Calculated properties

We ran r²SCAN on the (130) surface plane of W3CoB3 (Cmcm) (2 B termination above W2B) and found that its WF is 4.9 eV.

We ran r²SCAN on the (103) surface plane of SrMnCuGe2 (I-4m2) (Mn termination above Ge) and found that its WF is 3.4 eV.

We ran r²SCAN on the (10-11) surface plane of kappa-Zr9Mo4B (Mo termination above Zr) and found that its WF is 3.8 eV.

When the (10-10) surface plane of YZnGa (P63/mmc) (half a layer of Y termination above ZnGa) is calculated with r²SCAN, the WF is 2.7 eV.

When the (100) surface plane of Cu6GaO8 (Fm-3m) (half a layer of Cu2Ga termination above 2 O) is calculated with r²SCAN, the WF is 6.1 eV.

When the (110) surface plane of LaSi2P6 (Cmc21) (2 P termination above LaSiP) is calculated with r²SCAN, the WF is 4.9 eV.

We ran r²SCAN on the (110) surface plane of manganese ditelluride (MnTe2) (Pnnm) (Te termination above Te and 2 Mn) and found that its WF is 5.4 eV.

We ran r²SCAN on the (100) surface of BaPtZnSn2 (P4/nmm) (ending in BaPtZnSn2 over BaPtZnSn2) and found that its WF is 3.6 eV.

When the (001) surface plane of LaPd2Ge2 (I4/mmm) (La termination above Ge) is calculated with r²SCAN, the WF is 2.3 eV.

When the (001) surface of Sc6AsS4 (Cmcm) (ending in half a plane of ScAs over Sc) is calculated with r²SCAN, the WF is 3.3 eV.

When the (021) surface plane of Ti4InN (Cmcm) (Ti termination above In) is calculated with r²SCAN, the WF is 3.9 eV.

We ran r²SCAN on the (101) surface plane of Ti2V2Ru (I4/mmm) (half a layer of Ru termination above V) and found that its WF is 3.6 eV.

When the (001) surface of ScCu2 (I4/mmm) (ending in Sc over Cu) is calculated with r²SCAN, the WF is 3.3 eV.

When the (20-1) surface plane of Cu5Sn2S7 (C2) (S termination above Cu and S) is calculated with r²SCAN, the WF is 5.8 eV.

When the (111) surface of CaCu4In (F-43m) (ending in 3 Cu over In) is calculated with r²SCAN, the WF is 4.3 eV.

When the (11-20) surface plane of Yb2Pb (P63/mmc) (Yb2Pb termination above Yb2Pb) is calculated with r²SCAN, the WF is 3.2 eV.

When the (001) surface plane of Sb17S27 (P1) (0.5 S (out of 3 S) termination above Sb) is calculated with r2SCAN+rVV10, the WF is 4.7 eV.

We ran r²SCAN on the (100) surface plane of spinel tin nitride (Fd-3m) (half a layer of Sn termination above 2 N) and found that its WF is 5.6 eV.

We ran r²SCAN on the (101) surface plane of LuCr4Al8 (I4/mmm) (Al termination above Al and Cr2Al2) and found that its WF is 4.4 eV.

When the (100) surface of ZrPtZn5 (P4/mmm) (ending in ZrPtZn2 over 3 Zn) is calculated with r²SCAN, the WF is 4.4 eV.

We ran r2SCAN+rVV10 on the (150) surface of Ge2Te2S (Cmc21) (ending in Ge2TeS over 2 Te) and found that its WF is 5.1 eV.

When the (110) surface of ScZn12 (I4/mmm) (ending in 2 Zn over 2 Zn and ScZn2) is calculated with r²SCAN, the WF is 4.2 eV.

We ran r²SCAN on the (11-21) surface of ErCuSn (P63/mmc) (ending in Er over CuSn) and found that its WF is 3.4 eV.

We ran r²SCAN on the (0001) surface plane of Zr5AlSn3 (P63/mcm) (half a layer of Zr2Al termination above Zr3Sn3) and found that its WF is 3.5 eV.